DFT results

Formula	Case	Functional	Remark	Segregation energy from a substitutional site in bulk CuAl2 (negative if bound) [eV]
Sn on the Al site at the (112)[1-10] symmetric tilt grain boundary in θ-CuAl<sub>2</sub>	Al-site substitution at the site of greatest compression, GB area per solute 0.83 nm²	DFT (r2SCAN)	not checked against measurements	0.51